DFT results

Q: What does r2SCAN + Kubo-Greenwood on PBEsol geometries give for randomly distributed Ti_Al substitutional defects in cubic RhAl (Pm-3m, #221) (mean over directions with stationary atoms, defect-to-lattice-site ratio 2.8:100, or 6% of the aluminum positions) (remark: the extrapolation to zero broadening is over 20% unsure)?
A: The electrical resistivity in the T → 0 limit is 39.6 uOhm cm and the concentration-normalised residual resistivity of the defects is 14 μΩ cm per % of sites.

Q: What does r2SCAN + Kubo-Greenwood on PBEsol geometries give for randomly placed Nb atoms on W sites in W (Im-3m) (12.0 per 100 lattice sites, atoms at rest, averaged over directions) (remark: the extrapolation to zero broadening is over 20% unsure; spin-orbit coupling, which is left out, would probably raise it)?
A: The electrical resistivity in the T → 0 limit is 3.9 uOhm cm and the concentration-normalised residual resistivity of the defects is 0.33 μΩ cm per % of sites.

Q: What does r2SCAN + Kubo-Greenwood on PBEsol geometries give for non-crystalline Co35W65 (melt-quenched, FM initial guess, clamped nuclei, spin channels combined in parallel) (remark: the same calculation in PBEsol missed its lab check on glasses; spin mixing could raise it; not fully relaxed; this functional tends to overestimate metals' moments; a learned potential made the glass)?
A: The resistivity at 0 K is 135 uOhm cm.

Task: estimate the r2SCAN + Kubo-Greenwood on PBEsol geometries result for randomly distributed Al_Ni substitutional defects in cubic Ni3Al (Pm-3m, #221) (Mott two-current model, 12.0 in every 100 lattice sites, equivalent to 16% of Ni sites, spins initialized ferromagnetically, lattice vibrations neglected, direction-averaged) (remark: spin-orbit coupling, which is left out, would probably raise it; any ferromagnetism of this host is weak, and may not be real; this functional tends to overestimate metals' moments).
Answer: electrical resistivity in the T → 0 limit 149 uOhm cm and concentration-normalised residual resistivity of the defects 12 μΩ cm per % of sites

Q: What does PBEsol + Kubo-Greenwood give for randomly distributed Re_Mo substitutional defects in cubic Mo (Im-3m, #229) (c = 6.0/100 per lattice site, no phonons, direction-averaged) (remark: spin-orbit coupling, which is left out, would probably raise it)?
A: The electrical resistivity in the T → 0 limit is 1.2 uOhm cm and the concentration-normalised residual resistivity of the defects is 0.20 μΩ cm per % of sites.

Q: What does LDA + Kubo-Greenwood on PBEsol geometries give for non-crystalline Ti60Al15O25 (melt-quenched, static structure) (remark: the same calculation in r2SCAN missed its lab check on glasses; a learned potential made the glass)?
A: The resistivity at 0 K is 220 uOhm cm.

Q: What does LDA + Kubo-Greenwood on PBEsol geometries give for non-crystalline Ti72Al18C10 (melt-quenched, static structure) (remark: the same calculation in r2SCAN missed its lab check on glasses; a learned potential made the glass)?
A: The resistivity at 0 K is 177 uOhm cm.

Task: estimate the PBEsol + Kubo-Greenwood result for antisite disorder in Al2Ti (Cmmm) (long-range order parameter -0.01, where 1 is ordered and 0 random, begun with parallel moments, atoms at rest, averaged over directions, two spin channels in parallel) (remark: not checked against measurements; spin mixing could raise it; relaxed without spin).
Answer: electrical resistivity in the T → 0 limit 145 uOhm cm

Task: estimate the LDA + Kubo-Greenwood on PBEsol geometries result for non-crystalline V3Si (melt-quenched, FM initial guess, clamped nuclei, spin channels combined in parallel) (remark: the same calculation in PBEsol missed its lab check on glasses; spin mixing could raise it; a learned potential made the glass).
Answer: resistivity at 0 K 152 uOhm cm

Task: estimate the LDA + Kubo-Greenwood on PBEsol geometries result for amorphous Ru72Ta18C10 (melt-quenched, atoms at rest) (remark: the same calculation in r2SCAN missed its lab check on glasses; a learned potential made the glass).
Answer: resistivity at 0 K 123 uOhm cm

Task: estimate the LDA + Kubo-Greenwood on PBEsol geometries result for randomly distributed Zn_Co substitutional defects in cubic CoSi2 (Fm-3m, #225) (mean over directions with stationary atoms, defect-to-lattice-site ratio 5.8:100, or 17% of the cobalt positions) (remark: over 15% unsure, as the sampled cells differ; the extrapolation to zero broadening is over 20% unsure).
Answer: electrical resistivity in the T → 0 limit 19.4 uOhm cm and concentration-normalised residual resistivity of the defects 3.3 μΩ cm per % of sites

Task: estimate the PBEsol + Kubo-Greenwood result for randomly distributed Ta_Rh substitutional defects in cubic Rh (Fm-3m, #225) (c = 12.0/100 per lattice site, no phonons, direction-averaged).
Answer: electrical resistivity in the T → 0 limit 34.4 uOhm cm and concentration-normalised residual resistivity of the defects 2.9 μΩ cm per % of sites

Q: What does r2SCAN + Kubo-Greenwood on PBEsol geometries give for randomly distributed Mo_Ir substitutional defects in cubic Ir (Fm-3m, #225) (c = 12.0/100 per lattice site, no phonons, direction-averaged) (remark: spin-orbit coupling, which is left out, would probably raise it)?
A: The electrical resistivity in the T → 0 limit is 22.3 uOhm cm and the concentration-normalised residual resistivity of the defects is 1.9 μΩ cm per % of sites.

Task: estimate the r2SCAN + Kubo-Greenwood on PBEsol geometries result for randomly placed Sb atoms on Al sites in RuAl (Pm-3m) (25.0 per 100 lattice sites, or 50% of the Al sites, atoms at rest, averaged over directions) (remark: the extrapolation to zero broadening is over 20% unsure).
Answer: electrical resistivity in the T → 0 limit 31.0 uOhm cm and concentration-normalised residual resistivity of the defects 1.2 μΩ cm per % of sites

Q: What does r2SCAN + Kubo-Greenwood on PBEsol geometries give for site-exchange disorder in cubic Nb3Al (Pm-3n, #223) (LRO parameter 0.00, ordered = 1, random = 0, no phonons, orientation-averaged) (remark: not checked against measurements)?
A: The electrical resistivity in the T → 0 limit is 116 uOhm cm.

Q: What does r2SCAN + Kubo-Greenwood on PBEsol geometries give for randomly distributed W_Ni substitutional defects in cubic NiSi2 (Fm-3m, #225) (mean over directions with stationary atoms, defect-to-lattice-site ratio 12.1:100, or 36% of the nickel positions) (remark: many defects may have changed form on relaxing; a cell changed shape, which a film might not allow; not fully relaxed)?
A: The electrical resistivity in the T → 0 limit is 229 uOhm cm and the concentration-normalised residual resistivity of the defects is 19 μΩ cm per % of sites.

Q: What does LDA + Kubo-Greenwood on PBEsol geometries give for non-crystalline Ir50Ta50 (melt-quenched, static structure) (remark: the same calculation in r2SCAN missed its lab check on glasses; a learned potential made the glass)?
A: The resistivity at 0 K is 165 uOhm cm.

Task: estimate the r2SCAN + Kubo-Greenwood on PBEsol geometries result for site-exchange disorder in cubic Zr3Al (Pm-3m, #221) (LRO parameter 0.00, ordered = 1, random = 0, no phonons, orientation-averaged) (remark: not checked against measurements; a cell changed shape, which a film might not allow).
Answer: electrical resistivity in the T → 0 limit 123 uOhm cm

Task: estimate the r2SCAN + Kubo-Greenwood on PBEsol geometries result for randomly distributed Ta_Al substitutional defects in cubic NiAl (Pm-3m, #221) (Mott two-current model, 6.1 in every 100 lattice sites, equivalent to 12% of Al sites, spins initialized ferromagnetically, lattice vibrations neglected, direction-averaged) (remark: spin mixing could raise it; this functional tends to overestimate metals' moments).
Answer: electrical resistivity in the T → 0 limit 63.4 uOhm cm and concentration-normalised residual resistivity of the defects 10 μΩ cm per % of sites

Task: estimate the LDA + Kubo-Greenwood on PBEsol geometries result for non-crystalline Ir36Ta24N40 (melt-quenched, static structure) (remark: the same calculation in r2SCAN missed its lab check on glasses; the true value may be far higher, owing to localization; some light atoms bonded to each other; its elements have begun to separate, so it may depend on the cell's size; not fully relaxed; a learned potential made the glass).
Answer: resistivity at 0 K 341 uOhm cm

Task: estimate the r2SCAN + Kubo-Greenwood on PBEsol geometries result for randomly distributed In_Al substitutional defects in tetragonal CuAl2 (I4/mcm, #140) (mean over directions with stationary atoms, defect-to-lattice-site ratio 24.8:100, or 37% of the aluminum positions).
Answer: electrical resistivity in the T → 0 limit 5.7 uOhm cm and concentration-normalised residual resistivity of the defects 0.23 μΩ cm per % of sites

Task: estimate the LDA + Kubo-Greenwood on PBEsol geometries result for randomly placed Ru atoms on Ta sites in Ta (Im-3m) (3.0 per 100 lattice sites, atoms at rest, averaged over directions).
Answer: electrical resistivity in the T → 0 limit 5.6 uOhm cm and concentration-normalised residual resistivity of the defects 1.9 μΩ cm per % of sites

Q: What does LDA + Kubo-Greenwood on PBEsol geometries give for amorphous Ti36Si54N10 (melt-quenched, atoms at rest) (remark: the same calculation in r2SCAN missed its lab check on glasses; glasses richer in Si come out far too low; quenched so fast that a real film may be bonded otherwise; a learned potential made the glass)?
A: The resistivity at 0 K is 179 uOhm cm.

Q: What does r2SCAN + Kubo-Greenwood on PBEsol geometries give for randomly distributed N_Si substitutional defects in orthorhombic TiSi (Pnma, #62) (mean over directions with stationary atoms, defect-to-lattice-site ratio 6.2:100, or 12% of the silicon positions) (remark: may be somewhat high, as the method gives the perfect crystal a resistivity too; the host has few or slow carriers, so it may be off severalfold; many defects may have changed form on relaxing)?
A: The electrical resistivity in the T → 0 limit is 195 uOhm cm and the concentration-normalised residual resistivity of the defects is 31 μΩ cm per % of sites.